Task: estimate the DD-r2SCAN result for a substitutional carbon impurity at the boron site in hexagonal boron nitride (net spin 0 μB at charge +1 and 1 μB at charge 0) (remark: such values missed their lab check).
Answer: reorganisation energy λ for q = +1, starting at the q = 0 equilibrium geometry 0.78 eV, S (q = +1, from the q = 0 geometry) 7.2, effective vibrational quantum ħΩ at charge +1 along the generalized coordinate Q between charge states +1 and 0 100 meV, reorganisation energy λ for q = 0, starting at the q = +1 equilibrium geometry 0.50 eV, S (q = 0, from the q = +1 geometry) 5.3 and effective vibrational quantum ħΩ at charge 0 along the generalized coordinate Q between charge states +1 and 0 82 meV

Task: estimate the r2SCAN meta-GGA result for a substitutional zinc impurity at the silicon site in 4H-silicon carbide (on the hexagonal site of Si, net spin 1 μB at charge -1 and 0 μB at charge -2) (remark: such energies were too low in their lab check).
Answer: E$_{em}$^vert (e⁻ capture, initial q = -1) 1.31 eV, E$_{abs}$ for electron photoemission to the conduction band from q = -2 (vertical) 1.85 eV, E$_{em}$ for hole capture at q = -2 (vertical, if radiative) 0.76 eV and vertical optical ionization energy, hole to the valence band, initial charge state -1 1.30 eV

Q: What does transition-state theory with Eckart tunneling on PW6B95-D3(BJ)//ωB97X-D3(BJ) give for the gas-phase protolysis RuOF4 + HN(CH3)2 → RuO(N(CH3)2)F3 + HF (remark: the same calculation in ωB97M-V missed its lab check on rates; overstated, as the saddle lies below the reactants)?
A: The log10 of the high-pressure-limit rate constant (cm³ molecule⁻¹ s⁻¹) at 100 °C is -9.4, the log10 of the high-pressure-limit rate constant (cm³ molecule⁻¹ s⁻¹) at 200 °C is -9.5, the log10 of the high-pressure-limit rate constant (cm³ molecule⁻¹ s⁻¹) at 300 °C is -10.1 and the log10 of the high-pressure-limit rate constant (cm³ molecule⁻¹ s⁻¹) at 400 °C is -10.6.

Task: estimate the r2SCAN meta-GGA result for a Zn atom (bonded to 4 O; 3.80 Å from the defect) at interstitial H (charge -1; as H on metal; nearest metals Zn at 1.6 Å, In at 1.9 Å, Ga at 3.4 Å, Zn at 3.5 Å and Zn at 3.5 Å) in amorphous 2:1:2 indium-gallium-zinc oxide (remark: not checked against measurements; a learned potential made the glass; usually not the lowest form at this charge; without the cell's charged background, about 0.2 eV higher per unit of positive charge; with the core hole its sign may differ).
Answer: initial-state Zn 1s core-level binding energy shift relative to the Zn average in the defect-free film 0.16 eV and initial-state Zn 1s core-level binding energy shift relative to the same atom in the defect-free structure -0.01 eV

Task: estimate the HSE06 on r2SCAN geometries result for an In atom (neighbours O at 2.06, 2.10, 2.15, 2.17 and 2.18 Å; nearest metal In at 2.93 Å; 2.42 Å from the defect) at an O vacancy (charge +2; the missing O was bonded to 4 In; nearest metals In at 2.4 Å, In at 2.4 Å, In at 2.4 Å, In at 2.5 Å and In at 3.1 Å) in amorphous In2O3 (remark: such values missed their lab check, which had only other elements; a learned potential made the glass; the sign means little, as η is near 1).
Answer: C_Q(¹¹⁵In) -276 MHz and asymmetry parameter η of the electric field gradient tensor 0.92

Q: What does r2SCAN+rVV10//rev-vdW-DF2 give for gaseous Al2(C5H10N)2(Me)4 in the saturated vapor over solid Al2(C5H10N)2(Me)4 (C5H10N has SMILES [NH-]C1CCCC1) (molecular crystal, space group P41212, 4 formula units per primitive cell) (remark: the same calculation in rev-vdW-DF2 missed its lab check on differences between like compounds; melting and decomposition are ignored)?
A: The y$_{i}$ at T$_{sat}$(1 Torr) is 1.

Task: estimate the r2SCAN-D4/SMD//B3LYP-D4 result for the aqueous cleavage of the Si-H bond of Si(CH3)3-H (a cluster model of hydrogen-rich SiC or SiCO) by F⁻ (3 further explicit waters, etchant at 1 mol/L, associative path) (remark: this method missed its lab check).
Answer: G(reactant complex) − G(separated reactants) at 25 °C 24.6 kJ/mol, Gibbs free energy of the first transition state (Si-F bond formation) relative to the separated reactants at 25 °C 101.8 kJ/mol, Gibbs free energy of the first intermediate (adduct) relative to the separated reactants at 25 °C 96.5 kJ/mol, Gibbs energy of the Si–H cleavage transition state (TS2) at 25 °C measured from the reactants at infinite separation 97.5 kJ/mol, G(INT2) − G(separated reactants) at 25 °C (bond broken, new group on the center) 70.1 kJ/mol and G$_{rel}$ of the 3rd TS (H transfer, T = 25 °C, zero at separated reactants) 76.1 kJ/mol

Task: estimate the HSE06 hybrid DFT result for a pair made of fluorine at an interstitial site and substitutional arsenic in diamond cubic silicon (net spin 0 μB at charge +2 and 1 μB at charge +1) (remark: one charge is never the lowest (negative U); the pair isn't bound at some charges).
Answer: total mass-weighted distortion ΔQ (+2/+1) 1.80 amu^½ Å and largest single-atom relaxation between charge states +2 and +1 0.23 Å

Task: estimate the DFT (PBEsol) result for the band of the rock of CH3 bonded to N (the 2nd highest in wavenumber of 4 such; 2 modes per cell) at the reacting site after the step SiMe3(NMe2) → SiMe3* + NMe2* on bare hexagonal La$_{2}$O$_{3}$(0001) (1.2 nm² cell) (remark: not checked against measurements; the product may have lower forms; rough, from few k-points).
Answer: infrared band strength per cell, summed over the two in-plane axes 16 km/mol

Q: What does rev-vdW-DF2 with HSE06 band edges give for a substitutional copper impurity at the cadmium site in ordered Mg$_{0.75}$Cd$_{0.25}$Te (P$\bar{4}$3m) (an ordered alloy, with the pure elements as reservoirs) (remark: not checked against measurements)?
A: The formation energy (E$_{F}$ = E$_{g}$/2) is 1.15 eV and the energetically most favorable charge state, Fermi level halfway between VBM and CBM is -1 e.

Q: What does r2SCAN ΔSCF on r2SCAN+rVV10 geometries give for a Si atom (bonded to 4 C) of intact adsorbed SiMe4 on clean m-HfO$_{2}$(001) (coverage 0.95 per nm²) (remark: its lab check passed, but had no case like this; the surface is metastable, as it has a lower form)?
A: The Si 2p3/2 BE (vs. E$_{vac}$ of the adsorbate-free surface, one-point calibration to experiment) is 105.73 eV.

Task: estimate the HSE06 hybrid DFT result for a substitutional osmium impurity at the gallium site in wurtzite gallium nitride (P6$_{3}$mc) (charge 0, spin 1/2, about Cs symmetry, nucleus: Ga with 4 N at 1.95 to 1.96 Å, 3.19 Å from the atom with the most spin, mean of 2 alike).
Answer: ⁶⁹Ga quadrupolar coupling constant C$_{Q}$ -3.11 MHz, η$_{Q}$ 0.56, atomic spin population (Voronoi partitioning) 0.005 electrons and atomic d spin population ρ$_{d}$ (PAW sphere) 0.001 electrons

Task: estimate the r2SCAN meta-GGA result for indium diffusing by the vacancy mechanism in Ni$_{3}$Si (trinickel silicide) (Pm$\bar{3}$m) (starting from In on Ni's site and a vacancy of Ni, whose lowest pair has In moved to Si's site).
Answer: QTAIM charge of In in the ground-state configuration 0.64 e, local magnetic moment on In in the most stable configuration 0 μ_B, ground-state relaxation volume 6.5 Å³, shortest In-Ni distance in the lowest-energy state 2.45 Å and shortest In-Si distance in the lowest-energy state 2.83 Å

Task: estimate the DFT (PBEsol) result for CaAg2 (Imma) (remark: not checked against measurements).
Answer: S$_{F}$, summed over both spins 20.4 Å⁻², ⟨v$_{F}$⟩ 8.20 ×10⁵ m/s and N(E$_{F}$) 0.359 states/(eV atom)

Q: What does r2SCAN meta-GGA give for interstitial La in amorphous MoN (relaxed from the largest voids, mean over sites) (remark: this method missed its lab check; a learned potential made the glass; an estimate, as the glass settled further at some sites; some hops end in hardly any well; single hops understate the barrier to diffusion)?
A: The saddle-point solution energy of the lowest-barrier hop vs. bulk La is 0.64 eV.

Q: What does DD-PBE0 on HSE06 geometries give for a pair made of a missing silicon atom and a substitutional titanium impurity at the hafnium site in hafnon (hafnium silicate) (charge -3, spin 1/2, about Cs symmetry, nucleus: Hf with 8 O at 1.97 to 2.40 Å, 2.12 Å from the atom with the most spin)?
A: The atomic spin population (Voronoi partitioning) is -0.006 electrons.